DFT results

Within rev-vdW-DF2, AlH(N(CH3)2)2 adsorbed on Al-terminated D023-ZrAl3(110) is found to have a d_Al–H of the adsorbed species of 1.77 Å.